Formula	Symmetry	Functional	Result
ordered CdTe0.25S0.75	I-42m	the study of doping limits (r2SCAN+rVV10, against HSE06's band edges)	p-type doping limit above the VBM 0.04 eV; n-type doping limit below the conduction band minimum -0.73 eV
zinc blende CdTe	F-43m	the study of doping limits (r2SCAN, against HSE06's band edges)	p-type doping limit above the VBM -0.24 eV; n-type doping limit below the conduction band minimum -0.43 eV; min(n-type doping limit below CBM, p-type doping limit above VBM) -0.43 eV
Sr4Cu2O7	C2/m	the study of doping limits (r2SCAN, against HSE06's band edges)	p-type doping limit above the VBM 0.87 eV
ordered Mg0.2Zn0.8S	I-4	the study of doping limits (r2SCAN, against HSE06's band edges)	p-type doping limit above the VBM -0.14 eV; n-type doping limit below the conduction band minimum 0.18 eV; larger of the doping-limit offsets E_C − E_lim(n) and E_lim(p) − E_V 0.18 eV
LaYO2(O2)	Cm	the study of doping limits (r2SCAN, against HSE06's band edges)	p-type doping limit above the VBM 0.22 eV